Calculated properties

[r²SCAN on HSE06 geometries] diamond cubic Si (space group Fd-3m), Sc on Si's site, charge 0, spin 1/2, about Cs symmetry, nucleus: Si with 4 Si at 2.35 to 2.36 Å, 7.17 Å from the atom with the most spin, mean of 2 alike (remark: sensitive to the k-mesh): net unpaired spin inside the atomic Voronoi polyhedron = 0.009 electrons
[PBEsol on HSE06 geometries] 4H-SiC, O-on-C substitution neighboring a H interstitial defect (O_C–H_i), 4H polytype, charge 0, spin 1/2, on the quasi-cubic site of C, about C1 symmetry, nucleus: Si with 1 H at 1.74 Å and 3 C at 1.86 to 1.89 Å, with the most spin (remark: this charge is never the stable one): net unpaired spin inside the atomic Voronoi polyhedron = 0.232 electrons
[PBEsol on HSE06 geometries] monoclinic HfO2 (space group P2_1/c, monoclinic), Co-on-Hf substitution (Co_Hf), charge -2, spin 3/2, about C1 symmetry, nucleus: Co with 6 O at 2.06 to 2.29 Å, part of the defect and with the most spin: net unpaired spin inside the atomic Voronoi polyhedron = 2.604 electrons
[DFT-HSE06] beta-Si3N4 (space group P6_3/m, hexagonal), Ti-on-Si substitution (Ti_Si), charge -1, spin 1/2, about Cs symmetry, nucleus: Si with 4 N at 1.67 to 1.74 Å, 2.99 Å from the atom with the most spin, mean of 2 alike: net unpaired spin inside the atomic Voronoi polyhedron = 0.007 electrons, s-projected spin magnetization within the atom's PAW sphere = 0.003 electrons, p-orbital spin population in the atom's PAW sphere = 0.004 electrons
[DFT-HSE06] quartz (SiO2) (space group P3_221, trigonal), oxygen divacancy (v_O–v_O), charge +1, spin 1/2, about C1 symmetry, nucleus: Si with 4 O at 1.58 to 1.81 Å, part of the defect, 4.85 Å from the atom with the most spin (remark: this charge is never the stable one): net unpaired spin inside the atomic Voronoi polyhedron = 0.000 electrons